compound & space group & case & theory & remark & result \\
\hline
ordered Hf0.5Zr0.5O2 & #7 & N-on-O substitution paired with a Sc-on-Hf substitution, polar orthorhombic phase, Hf and Zr in alternate (001) planes, charge +1, spin 1/2, on the O site with 2 Hf and 1 Zr at a mean 2.11 Å, about C1 symmetry, nucleus: O with 2 Hf at 2.12 to 2.29 Å and 2 Zr at 2.16 to 2.19 Å, 2.52 Å from the atom with the most spin & hybrid DFT (HSE06) & - & isotropic ¹⁷O hyperfine coupling a -6.01 MHz; axial ¹⁷O hyperfine coupling b (A∥ = a + 2b) -2.73 MHz; quadrupole coupling eQVzz/h of ¹⁷O -1.52 MHz; field-gradient asymmetry η 0.68; net spin on the atom (in its Voronoi cell) 0.014 electrons; net s spin on the atom (in its PAW sphere) 0.001 electrons \\
ferroelectric orthorhombic HfO2 & - & F-on-O substitution paired with a N-on-O substitution, charge -1, spin 1/2, on the O site with 3 Hf at a mean 2.10 Å and the O site with 4 Hf at a mean 2.18 Å, about C1 symmetry, nucleus: O with 3 Hf at 2.03 to 2.15 Å, 2.15 Å from the atom with the most spin & hybrid DFT (HSE06) & this charge is never the stable one; the electron may be partly the host's own & isotropic ¹⁷O hyperfine coupling a -15.2 MHz; axial ¹⁷O hyperfine coupling b (A∥ = a + 2b) -5.39 MHz; quadrupole coupling eQVzz/h of ¹⁷O 2.16 MHz; field-gradient asymmetry η 0.35; net spin on the atom (in its Voronoi cell) 0.072 electrons; net s spin on the atom (in its PAW sphere) 0.002 electrons \\
corundum (Al2O3) & - & Ga-on-Al substitution paired with a vacancy on the Al sublattice, charge -1, spin 1, about C1 symmetry, nucleus: O with 4 Al at 1.86 to 2.04 Å, 9.21 Å from the atom with the most spin & hybrid DFT (HSE06) & - & isotropic ¹⁷O hyperfine coupling a -8.94 MHz; axial ¹⁷O hyperfine coupling b (A∥ = a + 2b) -9.84 MHz; quadrupole coupling eQVzz/h of ¹⁷O -0.97 MHz; field-gradient asymmetry η 0.86; net spin on the atom (in its Voronoi cell) 0.111 electrons; net s spin on the atom (in its PAW sphere) 0.003 electrons \\
m-ZrO2 & - & Cl-on-O substitution paired with an Y-on-Zr substitution, charge -1, spin 1/2, on the O site with 3 Zr at a mean 2.09 Å, about C1 symmetry, nucleus: O with 4 Zr at 2.12 to 2.34 Å, 2.12 Å from the atom with the most spin & r2SCAN on HSE06 geometries & in a test radical the isotropic part was over 25% off the all-electron value & isotropic ¹⁷O hyperfine coupling a -2.39 MHz; axial ¹⁷O hyperfine coupling b (A∥ = a + 2b) -5.96 MHz \\